DFT results

crystal  case  theory  remark  TS distance between the N and In atoms that become bonded [Å]  TS distance between the H and In atoms that become bonded [Å]  transition-state interatomic distance of the N–H bond broken in the reaction [Å]  lower bound on ν$_{imag}$ at the transition state [cm-1]
clean InN(0001)-2×2 with In adatoms  reaction N2H4(g) → N2H3* + H* (dissociative adsorption; N2H3 goes to the In rest atom and H to the In adatom) at an adatom and the nearest rest atom (bare In and bare In), 1.30 nm² cell  r²SCAN+rVV10  its electronic state is in doubt  2.20  2.28  1.63  1096